Calculated properties

Task: estimate the DFT-r2SCAN result for tetragonal SrNi2As2(001) surface [I4/mmm] (outermost layer half a layer of Sr, subsurface As).
Answer: E_vac − E_F 1.94 eV

Q: What does DFT-r2SCAN give for cubic Ca2Ta2O6F(331) surface [Fd-3m] (outermost layer 2 O, subsurface O)?
A: The E_vac − E_F is 3.13 eV.

Task: estimate the DFT-r2SCAN result for orthorhombic BaNi2Al5(100) surface [Immm] (outermost layer BaNi2Al5, subsurface BaNi2Al5).
Answer: E_vac − E_F 3.83 eV

Q: What does DFT-r2SCAN give for cubic V3Co(110) surface [Pm-3n] (outermost layer V, subsurface Co)?
A: The E_vac − E_F is 3.79 eV.

Q: What does r2SCAN+rVV10 give for the (101) surface of BaSr3Ir [P21] (ending in half a plane of Sr over Sr and Sr)?
A: The E_vac − E_F is 2.57 eV.

Task: estimate the DFT-r2SCAN result for C15 ZrCo2(111) surface (outermost layer half a layer of Zr, subsurface Co).
Answer: E_vac − E_F 3.96 eV

Q: What does DFT-r2SCAN give for tetragonal HoPd2Ge2(103) surface [I4/mmm] (outermost layer Pd, subsurface Ge)?
A: The E_vac − E_F is 4.25 eV.

Q: What does DFT-r2SCAN give for tetragonal Sc4CON2(101) surface [I4/mmm] (outermost layer ScN, subsurface ScC)?
A: The E_vac − E_F is 3.61 eV.

Task: estimate the DFT-r2SCAN result for hexagonal Y8CuAl3(0001) surface [P6_3mc] (outermost layer Y, subsurface Cu).
Answer: E_vac − E_F 3.14 eV

Task: estimate the DFT-r2SCAN result for rhombohedral Hf2Al4C5(01-15) surface [R-3m] (outermost layer Al, subsurface 2 C).
Answer: E_vac − E_F 4.13 eV

Task: estimate the DFT-r2SCAN result for cubic MgZr3N(111) surface [Pm-3m] (outermost layer half a layer of N, subsurface MgZr3).
Answer: E_vac − E_F 4.23 eV

Task: estimate the DFT-r2SCAN result for tetragonal Er2RuIn(100) surface [P4/mmm] (outermost layer half a layer of Er, subsurface RuIn).
Answer: E_vac − E_F 2.83 eV

Task: estimate the DFT-r2SCAN result for the (10-10) surface of Tl [P63/mmc] (ending in Tl over Tl).
Answer: E_vac − E_F 3.61 eV
Experimentally, Tl (hcp, P63/mmc) has a work function of 3.76 eV (photoelectric).

Task: estimate the DFT-r2SCAN result for orthorhombic Cr4AlB6(001) surface [Cmmm] (outermost layer half a layer of Cr, subsurface AlB6).
Answer: E_vac − E_F 4.57 eV

Task: estimate the DFT-r2SCAN result for tetragonal W5Ge3(110) surface [I4/mcm] (outermost layer 2 Ge, subsurface W2Ge).
Answer: E_vac − E_F 4.70 eV

Q: What does DFT-r2SCAN give for hexagonal Nb4VS8(10-10) surface [P6_3/mmc] (outermost layer half a layer of Nb, subsurface 2 S)?
A: The E_vac − E_F is 4.16 eV.

Task: estimate the r2SCAN+rVV10 result for cubic antiperovskite Sr3PbO(100) surface (outermost layer Sr2O, subsurface SrPb).
Answer: E_vac − E_F 2.93 eV

Q: What does DFT-r2SCAN give for the (01-12) surface of Sc3ZrAl8 [R3m] (ending in 6 Al over ScZr)?
A: The E_vac − E_F is 4.31 eV.

Task: estimate the DFT-r2SCAN result for orthorhombic PrNi2In(100) surface [Pmma] (outermost layer half a layer of Ni, subsurface PrNiIn).
Answer: E_vac − E_F 3.64 eV

Q: What does DFT-r2SCAN give for the (10-11) surface of Co3Ru [P-6m2] (ending in Co over Ru)?
A: The E_vac − E_F is 4.64 eV.

Q: What does DFT-r2SCAN give for tetragonal Y3C4(100) surface [P4/mnc] (outermost layer Y (out of Y3C3), subsurface Y2C (out of Y3C3), YC2 (out of Y3C3), 2 C, Y2C3 (out of Y3C3) and Y3C4)?
A: The E_vac − E_F is 2.95 eV.

Q: What does DFT-r2SCAN give for the (01-12) surface of BaIr2Cu [R3m] (ending in Ir over BaIr)?
A: The E_vac − E_F is 4.07 eV.

Q: What does DFT-r2SCAN give for hexagonal Pt3In2(10-10) surface [P6_3/mmc] (outermost layer Pt2In3, subsurface 4 Pt)?
A: The E_vac − E_F is 4.43 eV.

Q: What does DFT-r2SCAN give for L10 NiZn(001) surface (outermost layer Ni, subsurface Zn)?
A: The E_vac − E_F is 4.77 eV.

Q: What does DFT-r2SCAN give for C15 NbCo2(110) surface [Fd-3m] (outermost layer Co, subsurface NbCo)?
A: The E_vac − E_F is 4.55 eV.

Q: What does DFT-r2SCAN give for tetragonal La3Ni2As2N3(001) surface [I4/mmm] (outermost layer N, subsurface La)?
A: The E_vac − E_F is 2.24 eV.

Q: What does DFT-r2SCAN give for orthorhombic PtZn2Al6(001) surface [Immm] (outermost layer ZnAl2, subsurface PtAl2)?
A: The E_vac − E_F is 4.51 eV.

Task: estimate the DFT-r2SCAN result for orthorhombic perovskite SmNiO3(010) surface (outermost layer half a layer of O, subsurface SmO).
Answer: E_vac − E_F 5.32 eV

Q: What does DFT-r2SCAN give for the (100) surface of Mg2Pt [I4/mcm] (ending in Mg over Mg)?
A: The E_vac − E_F is 3.45 eV.

Q: What does DFT-r2SCAN give for hexagonal BaIr2In9(0001) surface [P6/mmm] (outermost layer Ir2In3 (out of BaIr2In3), subsurface 6 In)?
A: The E_vac − E_F is 4.35 eV.

Task: estimate the DFT-r2SCAN result for monoclinic Ti6N5(010) surface [C2/m] (outermost layer half a layer of Ti2N, subsurface Ti2N2).
Answer: E_vac − E_F 3.05 eV

Q: What does DFT-r2SCAN give for the (100) surface of TaH2 [Fm-3m] (ending in Ta over 2 H)?
A: The E_vac − E_F is 4.63 eV.